DFT results

Au1 Cs5 O2 Te1 (P4/mmm, No. 123); MS2; average electron effective mass: 1.05 m_0
Ba3Y2O6 (I4/mmm), (101) surface, 12.8 Å film; vdW-DF3-opt1; electron affinity χ: 1.69 eV
beta-NaFeO2-type zinc germanium dinitride, (010)-oriented surface, slab thickness = 12.8 Å; HSE; calculated E$_{gap}$: 2.93 eV [measured: ZnGeN2 (Pna21): band gap 3.4 eV (vapor-liquid-solid grown, photoluminescence)]
SiGe (P21/m), neutral Ge-on-Si antisite (next to 3 Ge and 1 Si), 48-atom cell, Ge-rich; PET-OMat-S (machine-learned potential); energy of formation: 0.02 eV
Cu1 P1 Y1 (P-6m2, No. 187), (11-20)-oriented surface, slab thickness = 5.8 Å; r2SCAN+SOC; surface energy: 1.54 J m-2
Al2 Ga2 N1 P3 (R3m, No. 160), neutral N-site vacancy (V$_{\mathrm{N}}$), 32-atom host supercell; vdW-DF3-opt2; calculated highest occupied to lowest unoccupied eigenvalue gap: 0.000 eV
Fe6 Ge6 Mn1 (P6/mmm, No. 191), (10-11)-oriented surface, slab thickness = 3.8 Å; GGA-PBEsol; total magnetic moment per atom: 1.02 μ_B/atom
hcp elemental tin (P6$_{3}$/mmc, No. 194), (0001)-oriented surface, slab thickness = 5.3 Å; HSE (remark: doubtful: it includes the strain energy of another functional's geometry); surface energy: 0.27 J m-2 [measured: Sn (I41/amd): mean surface energy 0.685 J/m² (in Sn vapour, wire stretching)]
Mo3 Ti2 (R-3m, No. 166), vanadium dopant on a Mo site (8-fold site), substituted fraction x = 1/21; r²SCAN (remark: doubtful); total spin magnetic moment of the cell: 2.35 Bohr magnetons
SrAg2Te2 (P-3m1); HSE; average electron effective mass: 0.14 m_0
As1 Ca1 Li1 (Pnma, No. 62), (001)-oriented surface, slab thickness = 3.9 Å; HISS; calculated E$_{gap}$: 1.56 eV
Ga1 Mn1 V1 (I4mm, No. 107), neutral vanadium-site vacancy (v$_{\mathrm{V}}$), 27-atom host supercell; HISS; density of electronic states g(E) within roughly 0.4 eV on either side of the Fermi level: 0.372 states/eV per atom
Ru2 Y3 Zn1 (P4/mmm, No. 123); HISS; density of electronic states g(E) within roughly 0.2 eV on either side of the Fermi level: 0.540 states/eV per atom
Ba7 Bi1 O2 Sb2 (I4/mmm, No. 139), neutral Ba-site vacancy (V$_{\mathrm{Ba}}$) (site 2 of 3), 24-atom supercell, referenced to the pure elements; HSE (remark: doubtful: it includes the strain energy of another functional's geometry); energy of formation: 1.13 eV
Al2 Sc9 Zr1 (P4/mmm, No. 123), Sn dopant on an Al site (Sn$_{\mathrm{Al}}$), substituted fraction x = 1/4; v2-sregTM; density of electronic states g(E) within roughly 0.4 eV on either side of the Fermi level: 1.347 states/eV per atom
Ge3 Se2 Te1 (P2$_{1}$/m, No. 11), (010)-oriented surface, slab thickness = 4.0 Å; HISS; electron affinity χ: 3.56 eV
Al23 Co14 Ge1 (P1, No. 1); GGA-PBEsol; density of electronic states g(E) within roughly 0.4 eV on either side of the Fermi level: 0.564 states/eV per atom
Ba3 O9 Sc1 Ta2 (P-3m1, No. 164), neutral Ba on the Ta site (Ba$_{\mathrm{Ta}}$), 30-atom supercell, referenced to the pure elements; WC (remark: doubtful: it includes the strain energy of another functional's geometry); energy of formation: 5.25 eV
Cl1 I1 Pb1 (P4/nmm, No. 129), (100)-oriented surface, slab thickness = 11.8 Å; LDA (remark: doubtful: it includes the strain energy of another functional's geometry); surface energy: 0.35 J m-2
ScAlN2 (P3m1), (11-20) surface, 8.3 Å film; HSE; calculated E$_{gap}$: 3.30 eV
Ga1 In1 O6 W1 (P-42$_{1}$m, No. 113); vdW-DF-cx (remark: doubtful: it includes the strain energy of another functional's geometry); E$_{form}$: -1.97 eV/atom
ZrTe (P-6m2), Ca substituting for Zr, 12.5% Ca; r²SCAN; unit-cell parameter a: 3.854 angstrom; unit-cell edge length c: 3.889 angstrom; average of the 6 shortest interatomic distances from the doping site: 3.016 angstrom; volume change per atom: 3.094 %
Al1 Y3 (Pm-3m, No. 221), (111)-oriented surface, slab thickness = 10.9 Å; HSE12s; calculated E$_{gap}$: 0.00 eV
Ge1 Mn3 (I4/mmm, No. 139), neutral Ge-site vacancy (V$_{\mathrm{Ge}}$), supercell size: 32 atoms, chemical potential limit: Mn-rich; GGA-PBEsol; energy of formation: 2.94 eV
As1 Sb1 Sr3 (Pmmn, No. 59), S dopant on an As site (S$_{\mathrm{As}}$), substituted fraction x = 1/6; GGA-PBEsol (remark: doubtful: the moment doesn't fit the electron count, so bands are partly filled on this k-mesh); total spin magnetic moment of the cell: 0.781 Bohr magnetons; largest single-site spin moment (m$_{max}$): 0.029 Bohr magnetons
Bi1 Cu3 S4 (I-42m, No. 121); GGA-PBEsol; density of electronic states g(E) within roughly 0.4 eV on either side of the Fermi level: 0.575 states/eV per atom
Al1 In1 N6 Sc4 (P2/m, No. 10), neutral N-site vacancy (V$_{\mathrm{N}}$) (site 2 of 4), 24-atom host supercell; r²SCAN; mean radial shift ⟨Δr⟩ of the defect's first neighbours (negative if inward): 0.058 angstrom; maximum change in position of a host atom: 0.324 angstrom
Si1 W1 Zr1 (Pnma, No. 62), (001)-oriented surface, slab thickness = 8.2 Å; LDA; density of electronic states g(E) within roughly 0.2 eV on either side of the Fermi level: 0.717 states/eV per atom
K1 Na2 P1 (Pmmn, No. 59), (100)-oriented surface, slab thickness = 9.8 Å; r2SCAN+rVV10; ionization energy: 3.20 eV
ordered Sn$_{0.1875}$Ge$_{0.6875}$Si$_{0.125}$ (P3m1, No. 156), neutral Ge-site vacancy (V$_{\mathrm{Ge}}$) (site 6 of 11), 48-atom host supercell; WC (remark: doubtful); total spin magnetic moment of the cell: 0.227 Bohr magnetons; largest single-site spin moment (m$_{max}$): 0.040 Bohr magnetons
Cs1 I6 In2 La1 (R3, No. 146); HSE; E$_{form}$: -1.32 eV/atom
Al4 La2 Ni1 Pt3 (P-4m2, No. 115), neutral Pt interstitial (Pt$_{\mathrm{i}}$), 30-atom host supercell; SCAN+rVV10; density of electronic states g(E) within roughly 0.4 eV on either side of the Fermi level: 0.625 states/eV per atom